First-principles data

When the reaction Ga* + 3 F* + 2 HCl(g) → Ga vacancy + GaFCl2(g) + 2 HF(g) at a top Ga atom (originally bonded to 6 F) on GaF3(01-12) at its sixfold site (2.01 nm² cell) is calculated with ωB97M-V//r2SCAN+rVV10 (remark: r2SCAN+rVV10 missed its lab check on which materials etch), the overall reaction energy per removed atom is 3.57 eV.